Computed values

ωB97X-D3(BJ) predicts that gaseous NH2Cl (name: chloroamine) has a stockholder (Hirshfeld) charge on N of -0.22 e, a charge on each hydrogen atom by Hirshfeld partitioning of 0.13 e and a stockholder (Hirshfeld) charge on Cl of -0.04 e.

ωB97X-D3(BJ) gives gaseous NCl2Br⁺ (doublet, cation of: bromodichloroamine) a stockholder (Hirshfeld) charge on N of 0.03 e, a charge on each chlorine atom by Hirshfeld partitioning of 0.30 e, a stockholder (Hirshfeld) charge on Br of 0.37 e, a Hirshfeld Nα − Nβ for the N atom of 0.49, a Hirshfeld spin on each Cl of 0.17 and a Hirshfeld Nα − Nβ for the Br atom of 0.16.

ωB97X-D3(BJ) predicts that gaseous NI3⁻ (doublet, anion of: nitrogen triiodide) has a stockholder (Hirshfeld) charge on N of -0.25 e, a minimum Hirshfeld charge on a single I atom of -0.26 e, a most positive stockholder (Hirshfeld) charge of any I atom of -0.24 e, a Hirshfeld Nα − Nβ for the N atom of 0.30, a lowest Hirshfeld spin population among the iodine atoms of 0.22 and a maximum Hirshfeld net spin (α − β) at any one iodine centre of 0.25.

ωB97X-D3(BJ) predicts that gaseous N(OH)⁻ (doublet, anion of: hydroxonitrogen) (remark: more diffuse functions might bind the anion more; the ion is at best metastable) has a stockholder (Hirshfeld) charge on N of -0.75 e, a Hirshfeld charge on the OH ligand of -0.25 e, a Hirshfeld Nα − Nβ for the N atom of 0.86 and a Hirshfeld fragment spin population ρ_spin of the hydroxo ligand of 0.14.

ωB97X-D3(BJ) gives gaseous NCl3 (name: nitrogen trichloride) a stockholder (Hirshfeld) charge on N of -0.07 e and a charge on each chlorine atom by Hirshfeld partitioning of 0.02 e.

ωB97X-D3(BJ) gives gaseous NF2⁻ (singlet, anion of: nitrogen difluoride) a stockholder (Hirshfeld) charge on N of -0.43 e and a charge on each fluorine atom by Hirshfeld partitioning of -0.29 e.

ωB97X-D3(BJ) predicts that gaseous NCl2Br (name: bromodichloroamine) has a stockholder (Hirshfeld) charge on N of -0.09 e, a charge on each chlorine atom by Hirshfeld partitioning of 0.02 e and a stockholder (Hirshfeld) charge on Br of 0.05 e.

ωB97X-D3(BJ) gives gaseous NH2F⁻ (doublet, in loosely held pieces, anion of: fluoroamine) a stockholder (Hirshfeld) charge on N of -0.38 e, a minimum Hirshfeld charge on a single H atom of 0.04 e, a most positive stockholder (Hirshfeld) charge of any H atom of 0.06 e, a stockholder (Hirshfeld) charge on F of -0.72 e, a Hirshfeld Nα − Nβ for the N atom of 0.91 and a lowest Hirshfeld spin population among the hydrogen atoms of 0.04.

ωB97X-D3(BJ) gives gaseous NHF2⁺ (doublet, cation of: difluoroamine) a stockholder (Hirshfeld) charge on N of 0.34 e, a stockholder (Hirshfeld) charge on H of 0.29 e, a charge on each fluorine atom by Hirshfeld partitioning of 0.18 e, a Hirshfeld Nα − Nβ for the N atom of 0.63, a Hirshfeld Nα − Nβ for the H atom of 0.03 and a Hirshfeld spin on each F of 0.17.

ωB97X-D3(BJ) gives gaseous NHF2 (name: difluoroamine) a stockholder (Hirshfeld) charge on N of 0.01 e, a stockholder (Hirshfeld) charge on H of 0.15 e and a charge on each fluorine atom by Hirshfeld partitioning of -0.08 e.

ωB97X-D3(BJ) gives gaseous NCl2Br⁻ (doublet, much stretched, anion of: bromodichloroamine) a stockholder (Hirshfeld) charge on N of -0.14 e, a charge on each chlorine atom by Hirshfeld partitioning of -0.09 e, a stockholder (Hirshfeld) charge on Br of -0.69 e, a Hirshfeld Nα − Nβ for the N atom of 0.60, a Hirshfeld spin on each Cl of 0.08 and a Hirshfeld Nα − Nβ for the Br atom of 0.25.

ωB97X-D3(BJ) predicts that gaseous FNO⁻ (doublet, much stretched, anion of: nitrosyl fluoride) has a stockholder (Hirshfeld) charge on N of -0.15 e, a stockholder (Hirshfeld) charge on O of -0.22 e, a stockholder (Hirshfeld) charge on F of -0.63 e, a Hirshfeld Nα − Nβ for the N atom of 0.64, a Hirshfeld Nα − Nβ for the O atom of 0.35 and a Hirshfeld Nα − Nβ for the F atom of 0.00.